First-principles data

Within r²SCAN+SOC, Sn2GeSi [P3m1, no. 156] is found to have a near-Fermi-level density of states (DOS, window half-width ≈ 0.2 eV) of 0.141 states/eV per atom. Within r2SCAN meta-GGA, In2PSb [R3m, no. 160] (remark: without LO-TO splitting) is found to have a highest Γ-point phonon frequency of 310 1/cm. Within r2SCAN meta-GGA, CuRh2 [P-3m1, no. 164] (on the lattice of IrRh2) is found to have a nearest-neighbor distance averaged over all atoms of 2.696 angstrom and a mean distance d_avg of the 12 nearest atoms from the Cu site of 2.696 angstrom. Within rigid-ion Morse (force field), zinc metatitanate (ZnTiO3) [P-1, no. 2] (+2% biaxial strain in the (001) plane) is found to have an atomic volume of 14 Å³/atom. TaWSi2 [Amm2, no. 38] was studied in DFT (PBEsol), where its minimum optical phonon frequency ω_min at the Γ point (imaginary modes negative) equals 124.3 1/cm, its λep equals 0.622 and its mean free path of electrons at 300 K equals 3.479 nm. WV2C2 [R-3m, no. 166] was studied in SevenNet-l3i5 (machine-learned potential), where its E_form equals -0.1 eV/atom. Within DFT-LDA, Nb3Pd [Pm-3n, no. 223] is found to have a near-Fermi-level density of states (DOS, window half-width ≈ 0.2 eV) of 1.205 states/eV per atom. TiRh2Ga [P4/mmm, no. 123] was studied in HISS, where its calculated energy gap equals 0.0 eV. Within PET-OMat-S (machine-learned potential), MgZn2As2 [P-3m1, no. 164] (remark: without LO-TO splitting) is found to have a highest Γ-point phonon frequency of 225 1/cm. In2ZnSnN4 [Pm, no. 6] was studied in DFT (PBEsol) (remark: without LO-TO splitting), where its highest Γ-point phonon frequency equals 609 1/cm. Na3BaCa2P2Sb [Amm2, no. 38] was studied in r2SCAN meta-GGA (remark: doubtful), where its static dielectric constant equals 24. caesium orthovanadate (Cs3VO4) [Imm2, no. 44] was studied in HSE06 hybrid DFT, where its atomic volume equals 24 Å³/atom.